crystal  symmetry  theory  remark  net magnetic moment μ [Bohr magnetons per atom]
monoclinic Fe-Al-Ga compound Fe$_{9}$Al$_{2}$Ga  No. 15  DFT-HSE06  doubtful: the cells may be in different spin or electronic states, so their differences needn't come from the stated change  2.0
tetragonal Ti-Co-Ni-Al compound Ti$_{2}$Co$_{3}$Ni$_{2}$Al$_{3}$  No. 99  DFT-PBEsol  -  0.0
hexagonal Mo-Au compound MoAu$_{2}$  No. 191  rMGGAC  -  0.3
tetragonal Sr$_{2}$NiO$_{3}$Br  No. 129  r²SCAN+rVV10  -  0.1